Calculated properties

Compound & Case & Functional & Remark & Energy of mixing from CrCl3 and VCl3 as such sheets [meV/atom] \\
\hline
VCrCl₆ & isolated sheet & DFT-PBEsol & doubtful: the cell and its end members may not have kept one structure & 14.03 \\